When RuFeSc2 in P4/mmm, #123 is calculated with DFT-LDA (remark: doubtful: the cell and its end members may not have kept one structure), the excess enthalpy over a mechanical mixture of Pm-3m ScFe and Pm-3m ScRu is 7.194 meV per atom.